Within r2SCAN+rVV10, TlGaSe₂ (space group P4₁2₁2) is found to have a crystallographic density Dx of 6.47 g/cc, a formation energy ΔEcp relative to the most competing phases of -81 meV per atom and an E_coh of 3.37 eV per atom. Experiment gives TlGaSe2 (C2/c) a density of 6.4 g/cm³.